First-principles data

Task: estimate the r2SCAN result for Ti$_{2}$RhCu$_{2}$Ge$_{2}$Si$_{2}$ [P2$_{1}$2$_{1}$2$_{1}$].
Answer: V/N 14 Å^3/atom